{"formula": "β-Si3N4", "case": "interstitial hydrogen atom neighboring a vacancy on the nitrogen sublattice (H(i)–V(N)), charge -2, on the N site with 3 Si at 1.73 to 1.74 Å", "xc": "r2SCAN", "2-atom average of the N net atomic charge (Bader) at 3.2 Å from the defect center [e]": -2.34, "3-atom average of the N net atomic charge (Bader) at 3.4 Å from the defect center [e]": -2.31, "Bader charge of one N atom 3.5 Å from the defect center [e]": -2.32, "2-atom average of the Si net atomic charge (Bader) at 3.5 Å from the defect center [e]": 3.07}
{"formula": "SiO2(101) (α-cristobalite, single SiOH: 4.9 nm⁻²)", "case": "N atom (in C8H12HfNO2; bonded to 2 C and Hf) of the adsorbed product of the step O-Hf(C5H5)(NMe2)2* + HCOOH → O-Hf(C5H5)(NMe2)(O2CH)* + HNMe2 (earlier: HfCp(NMe2)3 binds at O-H and loses NMe2 as HNMe2), coverage 0.61 per nm²", "xc": "r2SCAN on r2SCAN+rVV10 geometries", "remark": "the product may have lower forms", "Q_Bader of N (ground state) [e]": -1.28, "Bader charge of N with the core hole (hole charge included) [e]": -1.19, "extra electrons in the adsorbate's Bader volumes with the core hole relative to the ground state (overestimate of charge transfer)": 0.10}
{"formula": "wurtzite GaN", "sg": "P63mc", "case": "Si on Ga's site next to a vacancy of Ga, charge -2", "xc": "r2SCAN", "Bader charge of one N atom 3.5 Å from the defect center [e]": -1.58, "4-atom average of the Ga net atomic charge (Bader) at 4.2 Å from the defect center [e]": 1.61, "Bader charge of one Ga atom 4.7 Å from the defect center [e]": 1.61}
{"formula": "AlN", "case": "zinc dopant on an aluminum site (Zn(Al)), charge -1", "xc": "r2SCAN", "4-atom average of the N net atomic charge (Bader) at 2.0 Å from the defect center [e]": -2.26, "12-atom average of the Al net atomic charge (Bader) at 3.1 Å from the defect center [e]": 2.41, "Bader charge of one N atom 3.1 Å from the defect center [e]": -2.41}